DFT results

ωB97M-V//r2SCAN+rVV10 predicts that atomic F adsorbed on α-cristobalite SiO2(101) with 2.4 OSiMe3 and 2.4 OH per nm² (coverage 0.61 per nm², reacted: on 1 Si, CH3 came loose from the slab, and in the surface 1 Si-C bond opened) (remark: not checked against measurements; one of several forms of this termination; other products may be lower) has a reactive adsorption energy E_ads vs. gas-phase adsorbate (more negative = stronger binding) of -3.30 eV. ωB97M-V//r2SCAN+rVV10 gives EtCOOH adsorbed on Si(100)-(2×1), with one OH and one H on each dimer, and every OH on the same side of the row (coverage 0.85 per nm², reacted: 1 of its O on 1 Si, 1 of its C on 1 Si, inserted into a surface bond, and in the surface 1 Si-Si bond opened) (remark: not checked against measurements; other products may be lower) a reactive adsorption energy E_ads vs. gas-phase adsorbate (more negative = stronger binding) of -1.14 eV. HSE06-D3//r2SCAN+rVV10 predicts that CO2 adsorbed on amorphous HfO2 with 6.7 OH per nm² (coverage 0.84 per nm², reacted: CHO3 (with OH from the surface, on Hf)) (remark: not checked against measurements; one small patch, and a learned potential made the glass; other products may be lower) has a reactive adsorption energy E_ads vs. gas-phase adsorbate (more negative = stronger binding) of -0.75 eV. r2SCAN+rVV10 gives PhSH adsorbed on bare Ru(0001) (coverage 0.99 per nm², reacted: split into C6H5S (on Ru) and H (on Ru), 1 S-H bond opened) (remark: this method missed its lab check; other products may be lower) a reactive adsorption energy E_ads vs. gas-phase adsorbate (more negative = stronger binding) of -5.08 eV.